## La2CoFeSi4 [Amm2]
GGA-PBEsol results
energy of formation: -0.8 eV per atom

## Hf4MoCN4 [I4mm]
r²SCAN results
energy of formation: -1.5 eV per atom

## PbSnTe2 [Amm2]
HSE results
remark: doubtful: it includes the strain energy of another functional's geometry
energy of formation: -0.3 eV per atom

## La4SnAsTe2 [P2/m]
r2SCAN+SOC results
energy of formation: -1.7 eV per atom

## ScIn2Te4 [R-3m]
rev-vdW-DF2 results
energy of formation: -0.6 eV per atom

## TaTi2Si3C6 [P3m1]
HSE results
remark: doubtful: it includes the strain energy of another functional's geometry
energy of formation: -0.1 eV per atom

## RbCuC2 [P42/mmc]
GGA-PBEsol results
energy of formation: 0.4 eV per atom

## VRhCoNi [Pmmm]
MS-PBEl results
remark: doubtful: it includes the strain energy of another functional's geometry
energy of formation: -0.3 eV per atom

## Sn3VS2Se6 [P3m1]
LDA results
remark: doubtful: it includes the strain energy of another functional's geometry
energy of formation: -0.4 eV per atom

## Zn2Si2Bi3Sb [C2]
GGA-PBEsol results
energy of formation: 0.2 eV per atom

## Ti2NiLi5 [I4/mmm]
GGA-PBEsol results
energy of formation: 0.3 eV per atom

## MgTcF6 [R-3]
PET-MAD-S 1.6 (machine-learned potential) results
energy of formation: -2.7 eV per atom